CaLa3 [R-3m, rhombohedral]; DFT (r2SCAN); net magnetic moment 0.0 μB per atom
InZr4N3 [P63/mmc, hexagonal]; DFT (r2SCAN); states at the Fermi level per eV per atom of its element (In 5s) 0.022; states at the Fermi level per eV per atom of its element (In 5p) 0.098; states at the Fermi level per eV per atom of its element (Zr 4d) 0.42; states at the Fermi level per eV per atom of its element (N 2p) 0.053
Nb3Mo5 [Imm2, orthorhombic]; DFT (r2SCAN); colour CIELAB (L*) 82; colour CIELAB (a*) -1; colour CIELAB (b*) 1; colour CIELAB (C*) 1
ZrFe4B [P6/mmm, hexagonal]; DFT (r2SCAN); interband ε2 (0.5 eV) 70; interband ε2 (0.75 eV) 60; interband ε2 (1 eV) 43; interband ε2 (1.25 eV) 37; interband ε2 (1.5 eV) 30; interband ε2 (2 eV) 25
Pb2SnAt6 [C2/m]; r2SCAN+rVV10; computed least direct gap 1.56 eV; computed band gap with spin-orbit coupling 0.60 eV; computed least direct gap with spin-orbit coupling 0.60 eV
KNa2Hg4 [I4/mmm, tetragonal]; DFT (r2SCAN); permittivity at 633 nm (ε1) -3.1; permittivity at 633 nm (ε2) 3.5
LuPu2O6 [Immm, orthorhombic]; DFT (r2SCAN); volume 12 Å³ per atom
TmMgGa [P-62m, hexagonal]; DFT (r2SCAN); mean Bader basin volume (Tm) 18.6 Å³; mean Bader basin volume (Mg) 7.4 Å³; mean Bader basin volume (Ga) 38.8 Å³